According to r2SCAN+rVV10, the reaction O-SiCl3* + H2O → O-SiCl2(OH)* + HCl (co-reactant's ligand exchange; following O-H* + SiCl4 → O-SiCl3* + HCl; the grafted Si is bonded to one O of the surface) on amorphous InGaZnO4 with 6.9 OH per nm² (1.16 nm² cell) (remark: one patch of a glass that a learned potential made) has a bond distance of the new Si-O bond in the product state of 1.63 Å and a bond distance of the new H-O bond in the product state of 0.97 Å.